First-principles data

hydroxylated (-111) surface of monoclinic HfO₂ with 2.3 terminal OH/nm² and 2.3 bridging OH/nm², band of the bend of CH bonded to two C and Hf (mixed with the C-C stretch of CH bonded to two C and Hf; the highest in wavenumber of 6 such; 4 modes per cell) at the reacting site after the step O-H* + HfCp2Cl2 → O-Hf(C5H5)2Cl* + HCl, cell covering 1.3 square nanometres
functional: r2SCAN+rVV10
remark: such values missed their lab check in r2SCAN+rVV10; the product may have lower forms
harmonic wavenumber (intensity-weighted mean): 1471 cm-1
harmonic wavenumber with D in place of H: 1353 cm-1

N-covered Mo(211) at a coverage of 6.2 N atoms/nm², starting from the clean surface, removal of one surface atom as Mo(g), simulation cell with a 0.97 nm² cross-section parallel to the surface
functional: RPBE//r2SCAN+rVV10
remark: not checked against measurements; an upper bound; its electronic state is in doubt; r2SCAN+rVV10's magnetism here may be an artefact
removal energy (at the easiest site found, with any ligands taken from the surface): 6.05 eV

bilayer of HfSSe (Se-Hf-S from the bottom) on HfSSe (S-Hf-Se from the bottom) midway between AbC AbC and AbC BcA stacking, sites labeled bottom to top, uppercase for anions and lowercase for cations
functional: DFT-LDA
remark: not checked against measurements
energy relative to AbC AbC stacking: 38.15 meV per unit cell
interlayer spacing between the facing atomic planes: 3.069 Å

hexagonal La₂O₃, nitrogen atom occupying an oxygen lattice site paired with a nitrogen atom occupying an oxygen lattice site, charge +2, spin 1, on the O site with 6 La at a mean 2.73 Å and the O site with 4 La at a mean 2.39 Å, about Cs symmetry, nucleus: La with 6 O at 2.31 to 2.86 Å and 1 N at 2.70 Å, 2.7 Å from the atom with the most spin, mean of 2 alike
functional: DD-PBE0 on HSE06 geometries
net spin on the atom (in its Voronoi cell): 0.034 electrons

orthorhombic Hf₀.₅Zr₀.₅O₂ MIM structure with W(001) electrodes, O atom (bonded to 2 Hf at 2.11 to 2.26 Å and 2 Zr at 2.20 to 2.32 Å; 2.7 Å from the defect's centre; 3.8 Å into the orthorhombic Hf0.5Zr0.5O2 from the electrode's outer plane that the polarization points towards) at an O vacancy (4.1 Å into the orthorhombic Hf0.5Zr0.5O2 from the electrode's outer plane that the polarization points towards) in a stack
functional: LAK ΔSCF on r2SCAN geometries
remark: atoms' shifts narrowly missed their lab check; one small model of the interface; the shift's zero is unsure by a few tenths of an eV
core-level O 1s binding-energy shift (relative to the mean line 3 to 5.5 Å from the metal in the orthorhombic Hf0.5Zr0.5O2 without the defect): 0.04 eV

gaseous MoH(OSi(CH3)(OSiH3)2)(CO)5
functional: ωB97X-D3(BJ)
dipole moment: 1.63 D

yttrium- and tungsten-codoped HfO₂, space group Pbcn (No. 60), cation-site fractions 6.25% Y and 3.12% W, stress-free, Hf₂₉Y₂WO₆₄ SQS supercell, one configuration
functional: r2SCAN+rVV10
remark: not checked against measurements
shortest edge of the pseudocubic cell: 4.921 Å
middle edge of the pseudocubic cell: 5.214 Å
longest edge of the pseudocubic cell: 5.722 Å

N-covered Ag(111) at a coverage of 10.4 N atoms/nm², starting from the clean surface, reaction 1/2 N2(g) → N(surface), simulation cell with a 0.86 nm² cross-section parallel to the surface
functional: rev-vdW-DF2//r2SCAN+rVV10
remark: r2SCAN+rVV10 missed its lab check; a rebuilt layer, which a real surface needn't reach
mean reaction energy (from zero up to this coverage): 2.54 eV
mean reaction energy (from 7.0 per nm² up to this coverage): 2.65 eV

amorphous In-Ga-Zn-O (In:Ga:Zn = 4:1:1), nearest metal to an H on metal at an O vacancy holding one H (charge -1; with two electrons trapped on metals)
functional: LAK ΔSCF on r2SCAN geometries
remark: not checked against measurements; a learned potential made the glass; most sites may ionize in a larger cell; some sites aren't minima in HSE06; some sites include a lasting rearrangement of the glass; most sites are probably less stable than at charge +1
scatter (1σ) of the core-level In 3d binding-energy shift (over 13 sites where that is In): 0.17 eV

rhombohedral (R3m) InGaZnO₄ in which 1% of the O is replaced by F ([F] = 4.9×10²⁰ cm⁻³), Ga/Zn layer-ordered crystal, charge-neutral dopants repeated periodically, Ga_1Zn_3-coordinated site of symmetry 3m, cell at the pristine-host r2SCAN lattice, spin-orbit omitted
functional: TASK on r2SCAN geometries
remark: the same calculation in HSE06 missed its lab check; another form is close in energy, and other methods may prefer it
rise of the absorption edge (undoped host with as many electrons in rigid bands): 0.721 eV
optical effective mass (undoped host with as many electrons in rigid bands): 0.369 m_e
unscreened plasma energy (undoped host with as many electrons in rigid bands): 1.35 eV

N2O adsorbed on Ir(111) precovered with 1.9 (Cp) per nm², 1.61 nm² cell
functional: rev-vdW-DF2
remark: the layer rearranges into a lower form than its reference
net Bader charge on the adsorbate: -0.79 e
work function change on adsorption: 0.30 eV
highest harmonic wavenumber of the adsorbate: 1497 cm-1

amorphous indium zinc oxide with an atomic In:Zn ratio of 1:2, Zn atom (bonded to 4 O; 2.64 Å from the defect) at an O vacancy (charge +2; the missing O was bonded to 2 In and 1 Zn; nearest metals In at 2.1 Å, Zn at 2.2 Å, In at 2.3 Å, Zn at 2.6 Å and Zn at 3.2 Å)
functional: LAK on r2SCAN geometries
remark: such values missed their lab check; a learned potential made the glass
quadrupole coupling C_Q of ⁶⁷Zn: 28.5 MHz